DFT results

[r2SCAN+rVV10//rev-vdW-DF2] Ru(acac) adsorbed on Al-terminated RuAl(100), acac: acetylacetonate (remark: the same calculation in rev-vdW-DF2 missed its lab check): formation energy ΔE_f with respect to solid ruthenium and gaseous CH4, H2O and H2 = 4.90 eV
[RPBE ΔSCF on r2SCAN+rVV10 geometries] bare Ru(0001) slab, surface Ru atom (bonded to 9 Ru, and to Cl of the adsorbate; level with the adsorbate-free surface's top heavy atom; one of 6 alike) beside reacted WCl5 (split into Cl3W (on Ru) and 2 × Cl (on Ru)), coverage = 0.99/nm2 (remark: its lab check passed, but had no case like this; other products may be lower): Ru 3d5/2 binding energy (referenced to the Fermi level, calibrated to one measured line) = 279.69 eV, binding energy offset of the ruthenium 3d5/2 photoemission peak from the substrate's own peak = -0.30 eV
[ωB97M-V/SMD//B3LYP-D4] third transition state in the aqueous cleavage of the Ge-O bond of Ge(OH)3-OGe(OH)3 (a cluster model of GeO2) by H2O2 (keeping its O-O bond), 3 further explicit waters, etchant at 1 mol/L, associative path; at this point: Ge-O breaks: Wiberg bond order between the central Ge and the leaving O = 0.17, IAO-derived charge of the germanium center = 1.76 e, partial charge on the leaving oxygen from intrinsic atomic orbital analysis = -0.83 e
[PBE0-D3(BJ)//ωB97X-D3(BJ)] the gas-phase dissociation SeH(SH) → Se(SH) + H (remark: not checked against measurements): dissociation energy at 0 K = 2.74 eV
[r2SCAN+rVV10] initially clean InP(110) after adsorption of 8.2 F atoms per nm², 1.47 nm² supercell (remark: a rebuilt layer, which a real surface needn't reach): Q_Bader (mean) of added F bound to 2 In = -0.77 e, mean length of the F-In bonds formed by added F with In coordination number 2 = 2.152 angstrom
[HSE06 (partly with r2SCAN force constants) + T-matrix and Boltzmann transport] zinc-blende gallium(III) antimonide (space group F-43m), substitutional Al impurity at the Ga site, neutral charge state (remark: the same calculation in r2SCAN missed its lab check): phonon thermal conductivity at room temperature and a defect density of 1 × 10¹⁷ cm⁻³ = 40.8 W/(m K), k_L (300 K, defect conc. 1e18 cm⁻³) = 40.8 W/(m K), κ_lat(300 K) at a defect concentration of 1×10¹⁹ cm⁻³ = 40.3 W/(m K), phonon thermal conductivity at room temperature and a defect density of 1 × 10²⁰ cm⁻³ = 36.6 W/(m K), lattice thermal conductivity (LTC) with 1 × 10^21 defects/cm^3 at room temperature = 22.5 W/(m K)
[r2SCAN+rVV10] hydroxylated monoclinic HfO2(-111), with 2.3 terminal OH and 2.3 bridging OH per nm², reaction O-H* + Sn(NMe2)4 → O-Sn(NMe2)3* + HNMe2 (first ligand exchange), 1.31 nm² cell: new Sn-O bond length in the product = 2.07 angstrom
[scalar-relativistic PBE0] an isolated pair of neutral Ga and Xe atoms, lowest electronic state found, head-on collision, by centre-of-mass energy (remark: not checked against measurements): distance of closest approach at 1 eV = 2.480 angstrom, distance of closest approach at 3 eV = 2.162 angstrom, distance of closest approach at 10 eV = 1.802 angstrom, distance of closest approach at 30 eV = 1.483 angstrom, distance of closest approach at 100 eV = 1.154 angstrom, distance of closest approach at 300 eV = 0.900 angstrom
[RPBE//rev-vdW-DF2] H atom adsorbed on the Al-terminated Al3Ta(110) surface (remark: the same calculation in rev-vdW-DF2 missed its lab check): formation energy relative to H2(g) = 0.14 eV
[RPBE + a wind-force scattering model] Ag (space group Fm-3m), jump of one solute Zn atom into a neighboring Ag vacancy, 2.9 Å jump with fractional vector 0, 0.5, 0.5 (remark: the same calculation in r2SCAN missed its lab check): electromigration wind-force coefficient K, Z*_wind × ρ, with j parallel to the jump vector (negative = force in the direction of electron flow) = -195 micro-ohm cm
[r2SCAN+rVV10] dangling bond on a Ga atom back-bonded to two As and one O, near the interface between Al2O3 and In0.5Ga0.5As(001) terminated by cations, 0.5 Å into the In0.5Ga0.5As from interface 1, the upper cation-terminated (001) face of In0.5Ga0.5As against Al2O3, total charge 0, reaction: Ga• + H2 → Ga-H + H (remark: one path at one site in one model; the released atom ends up bonded, not free; not checked against measurements): E_TS − E_IS = 0.89 eV
[r²SCAN] interstitial Ir in amorphous Al2O3, for q = +2, averaged over cells with only the lowest-energy site of each counted (remark: this method missed its lab check; a learned potential made the glass): nearest-neighbour distance from Ir = 2.00 angstrom
[ωB97M-V/SMD//B3LYP-D4 with 12 explicit outer waters and a learned potential's vibrations] aqueous conversion of [Ru(C2H5O7P2)(H2O)4] (octahedral, doublet, ligand bound by 2 phosphoryl O, protonated at alcohol O and phosphoryl O) to [Ru(C2H5O7P2)(H2O)4] (octahedral, doublet, ligand bound by 1 alcohol O and 1 phosphoryl O, protonated at phosphoryl O ×2), ligand, in any protonation state: 1-hydroxyethane-1,1-diphosphonate (remark: not checked against measurements; unsure by about 10 kJ/mol): standard Gibbs energy change (ΔG°, 25 °C) = 9.0 kJ/mol
[PBE0-D3(BJ)//ωB97X-D3(BJ)] gas-phase dissociation ZnEt2(NMe3) → ZnEt2 + NMe3 (remark: not checked against measurements): dissociation energy at 0 K = 0.41 eV
[PBE0-D3(BJ)] gaseous BCl2(NMe2): R(B-Cl), central atom-ligand = 1.769 angstrom, R(B-N), central atom-ligand = 1.387 angstrom, q(B) of the central atom, IAO = 0.22 e, Q_Bader of the central B = 2.11 e
[CCSD(T)//ωB97X-D3(BJ)] gaseous AlMe2(GeH3), name: (germyl)dimethylaluminium (remark: not checked against measurements): IP_vert = 9.27 eV, adiabatic ionization potential = 8.39 eV, adiabatic electron affinity (EA_a) = 0.54 eV, anion vertical detachment energy = 1.30 eV
[scalar-relativistic PBE0] an isolated pair of neutral As and Ru atoms, lowest electronic state found, relative to the separate atoms (remark: not checked against measurements): pair potential V(r) at r = 0.3 Å = 9073.8 eV, pair potential V(r) at r = 0.35 Å = 6053.9 eV, pair potential V(r) at r = 0.4 Å = 4216.4 eV, pair potential V(r) at r = 0.45 Å = 3056.1 eV, pair potential V(r) at r = 0.5 Å = 2193.6 eV, pair potential V(r) at r = 0.6 Å = 1159.8 eV
[BEEF-vdW on rev-vdW-DF2 geometries] adsorbate-free Cu(111) surface, ordered monolayer of the phosphonic acid C6H2F5O3P (R-PO(OH)2 → RPO3H* + ½ H2, R = pentafluorophenyl), molecular coverage 3.64 nm⁻², 2 per periodic cell (remark: this kind of calculation missed its lab check; such changes were mostly too negative): overlayer-induced change in work function ΔW = 0.28 eV
[ωB97X-D3(BJ)] gaseous Ta(OH)2⁺, triplet, cation of: dihydroxotantalum (remark: a ground state's spin is unsure): Ta–O interatomic distance (central atom to ligand) = 1.827 angstrom, ∠O–Ta–O = 136 deg
[BEEF-vdW on rev-vdW-DF2 geometries] adsorbate-free Au(111) surface, ordered monolayer of the carboxylic acid C13H26O2 (R-COOH → RCOO* + ½ H2, R = dodecyl), molecular coverage 4.58 nm⁻², 1 per periodic cell (remark: this kind of calculation missed its lab check; such changes were mostly too negative; without the herringbone reconstruction): overlayer-induced change in work function ΔW = -0.62 eV
[PBE0-D3(BJ) on r2SCAN+rVV10 geometries] amorphous Si44O66 (SiOₓ, x = 1.5), reaction Si-O + H2O → Si-OH + H-O of one molecule with one Si-O bond, one reaction site chosen for its low-lying saddle point, scissile bond 1.65 Å, target Si with a first shell of 3 O and 1 Si, leaving O shared by 2 Si at an angle of 121° (remark: the glass is a bond-switching model; the highest of 2 saddles): calculated transition-state band gap at Γ = 4.64 eV
[r2SCAN on r2SCAN+rVV10 geometries] amorphous Si4O5N2 network, one triplet O2 molecule (remark: not checked against measurements; a learned potential made the glass; the search can miss sites where the gas takes an electron or reacts): median permeation activation energy E_P (5 cells, maximum along the most favorable pathway through the glass, measured from the free gas) = 1.50 eV, median percolation barrier for diffusion through 5 glass cells, each measured from its deepest site = 1.58 eV
[transition-state theory with Eckart tunneling on PBE0-D3(BJ)//ωB97X-D3(BJ)] gas-phase silyl group transfer between Ti(CH3)Cl3 and Si2H6 producing Ti(SiH3)Cl3 and SiH3CH3 (remark: not checked against measurements; a lower saddle may exist): log₁₀ of the rate coefficient in cm³ molecule⁻¹ s⁻¹ at 100 °C in the high-pressure limit = -33.9, log₁₀ of the rate coefficient in cm³ molecule⁻¹ s⁻¹ at 200 °C in the high-pressure limit = -30.0, log₁₀ of the rate coefficient in cm³ molecule⁻¹ s⁻¹ at 300 °C in the high-pressure limit = -27.4, log₁₀ of the rate coefficient in cm³ molecule⁻¹ s⁻¹ at 400 °C in the high-pressure limit = -25.6
[HSE06 (partly with r2SCAN force constants) + T-matrix and Boltzmann transport] diamond-cubic Ge (space group Fd-3m), N on Ge's site, charge -1, no free-carrier scattering, 1e20 defects/cm³ (remark: the same calculation in r2SCAN missed its lab check on dopants that give free carriers; from a small supercell, whose images affect the defect strongly; the force constants are rough): reduction in lattice thermal conductivity at room temperature = 32 %, additional thermal resistivity at room temperature = 7.0 m K/kW